Computed values

(100) Al3 Ti2 Zn1 surface (space group Cmmm, #65), film thickness 3.8 Å by DFT-LDA → work function 3.79 eV
Ag4 Cu1, (0001)-oriented slab, ≈11-Å-thick layer, film plane {111} in the underlying cubic frame, outermost Ag exchanged for Au by HSE06 hybrid DFT (remark: doubtful) → work function 5.00 eV
(110) Au6 Mg1 Pd1 surface (space group Fmmm, #69), film thickness 7.0 Å by DFT (PBEsol) → work function 5.05 eV
La4Sc (space group I4/mmm), (110) surface, 7.7 Å film by r2SCAN meta-GGA → work function 2.83 eV
Au2PdSn (space group I-4m2), (100) surface, 4.1 Å film by r2SCAN+SOC → work function 4.59 eV
(101) Al4 Ge1 Pt1 surface (space group P4/mmm, #123), film thickness 10.3 Å by HISS+SOC (remark: doubtful) → work function 4.00 eV
Rh2Pd (space group I4/mmm), (100) surface, 6.7 Å film by r2SCAN meta-GGA → work function 4.65 eV
Si1 Ti1 Zr1, (001)-oriented slab, ≈7-Å-thick layer with the outermost Zr substituted by V, indices in the ordered crystal's lattice basis by MS-PBEl (remark: doubtful) → work function 3.97 eV
(010) Pu surface (space group Fddd, #70), film thickness 6.9 Å by DFT (PBEsol) → work function 3.27 eV
Sc2PtPd, (110) film, about 9 Å thick by DFT (PBEsol) → work function 3.67 eV
(100) As1 Ca1 H1 Mn1 surface (space group P4/nmm, #129), film thickness 3.8 Å by DFT (PBEsol) → work function 3.57 eV
(112̄0) Ag2 Cu3 Pt1 surface (space group R3m, #160), film thickness 4.1 Å by r2SCAN meta-GGA → work function 4.51 eV
(110) Cu1 In1 Nb1 Rh1 surface (space group F4̄3m, #216), film thickness 6.7 Å by DFT (PBEsol) → work function 4.51 eV
(110) Mo8 Ti1 surface (space group I4/mmm, #139), film thickness 13.3 Å by HSE06 hybrid DFT → work function 4.58 eV
(010) Ge6 Mo2 W1 surface (space group Fmmm, #69), film thickness 8.2 Å by r2SCAN meta-GGA → work function 4.52 eV
(0001) Al4 Co3 surface (space group R3̄m, #166), film thickness 6.4 Å by DFT-LDA → work function 4.34 eV
Pd3Ni (space group P63/mmc), (0001) surface, 4.4 Å film by DFT-LDA → work function 5.50 eV
(100) Cu1 Mo1 Ti6 surface (space group I4/mmm, #139), film thickness 10.7 Å by HSE06 hybrid DFT → work function 4.07 eV
(110) Fe3 Ni5 Pt2 surface (space group P4/mmm, #123), film thickness 7.3 Å by DFT (PBEsol) → work function 4.97 eV
(110) Al1 Mn2 W1 surface (space group Fm3̄m, #225), film thickness 8.3 Å by r2SCAN meta-GGA (remark: doubtful) → work function 4.92 eV
(110) Fe2 Pd1 Ti3 surface (space group P4/mmm, #123), film thickness 8.1 Å by r2SCAN meta-GGA → work function 4.34 eV
Ti5Ru4Al (space group P4/mmm), (101) surface, 12.0 Å film by r2SCAN meta-GGA → work function 3.72 eV
(112̄0) As1 La2 Te1 surface (space group R3̄m, #166), film thickness 11.0 Å by r2SCAN meta-GGA → work function 2.70 eV
(100) C4 Hf1 Zr5 surface (space group C2/m, #12), film thickness 6.9 Å by DFT (PBEsol) → work function 3.30 eV
Br3 Pd1 (space group C2/m, #12), 2D sheet, 2 layers thick by r2SCAN+D3(BJ)-ATM → work function 5.97 eV
(101) Co4 Ti5 W1 surface (space group P4/mmm, #123), film thickness 11.8 Å by HISS → work function 3.86 eV
(110) Ge1 Ru2 Ti1 surface (space group Fm3̄m, #225), film thickness 4.3 Å by r2SCAN meta-GGA → work function 4.39 eV
(110) Ba3 Ga2 surface (space group C2/c, #15), film thickness 6.1 Å by optPBE-vdW → work function 2.48 eV
Ac1 I1 Pt1, V_{Ac}× defect in a sheet, supercell of 24 atoms by DFT (PBEsol) (remark: doubtful) → work function 4.77 eV
(010) Co1 Ga2 Mg1 surface (space group P2₁/c, #14), film thickness 7.1 Å by r2SCAN meta-GGA → work function 4.53 eV
S2 Ta1, 2D sheet by HSE06 hybrid DFT → work function 5.18 eV
(010) Mn2 Se4 Ti1 surface (space group Cm, #8), film thickness 7.0 Å by DFT (PBEsol) → work function 4.86 eV